First-principles data

According to evGW0@r2SCAN, Ga$_4$B$_3$As$_7$ (space group R3m) (+2% (0001) biaxial strain) has a computed direct band gap of 0.850 eV.